trigonal BaMg$_{2}$Sb$_{2}$ in P$\bar{3}$m1 by r2SCAN+rVV10 → shear modulus 28 GPa, Young's modulus 68 GPa
tetragonal Ni$_{4}$Pd$_{3}$Cu in P4mm by DFT-r2SCAN → largest atomic moment 0.92 μB, magnetisation 0.44 T, size of the spin polarisation at Fermi level 63 %, lead of parallel spins over the best other order 8 meV per magnetic atom
tetragonal KCoO$_{2}$ in I$\bar{4}$2d by DFT-r2SCAN → net magnetic moment 0.00 μB/atom
monoclinic CoPdTiO$_{6}$ in P2/c by r2SCAN+U → net magnetic moment 0.00 μB/atom
C38-type manganese aluminum germanide, (111) surface by DFT-r2SCAN → surface energy 1.20 J/m2
orthorhombic LaBiO$_{2}$ in Cmcm by r2SCAN+rVV10 → volume 20.7 Å³/atom
rhombohedral V$_{2}$MoS$_{6}$ in R$\bar{3}$m by r2SCAN+rVV10 → density 4.02 g/cm³, energy above competing phases 119 meV/atom, cohesive energy 4.73 eV/atom, states at Fermi level 0.26 per eV per atom
Fe3Zn in Fm-3m by DFT-r2SCAN → volume 12.2 Å³/atom
monoclinic Ti$_{4}$CoIr in C2/m by DFT-r2SCAN → volume 14.9 Å³/atom
antifluorite dilithium selenide by DFT-r2SCAN → shear modulus 29 GPa, Young's modulus 67 GPa
trigonal VRu$_{3}$Si$_{2}$ in P$\bar{3}$m1 by DFT-r2SCAN → density 8.97 g/cm³, energy above competing phases 12 meV/atom, cohesive energy 6.12 eV/atom, states at Fermi level 0.46 per eV per atom
Ca2CuInGeAs in P21/m by DFT-r2SCAN → formation energy -0.66 eV/atom
monoclinic GaAlB$_{2}$O$_{6}$ in C2/c by DFT-r2SCAN → calculated band gap 5.69 eV
orthorhombic MgNiAs in Pnma, (112) surface, NM calculation by DFT-r2SCAN → surface energy 0.94 J/m2
SrBr2Cl4 in Cmce by DFT-HSE06 → calculated least direct gap 2.81 eV, calculated band gap with spin-orbit coupling 2.64 eV
trigonal ZrNb$_{3}$Mn$_{6}$Fe$_{2}$ in P3m1 by DFT-r2SCAN → net magnetic moment 0.00 μB/atom